{"compound": "Bi₃SbSTe₅", "space_group": "Cm, #8", "system": "neutral Cu in an interstitial position (Cuᵢ), 30-atom cell, μi = μi(pure element)", "method": "r2SCAN+D3(BJ)", "formation enthalpy [eV]": 1.35}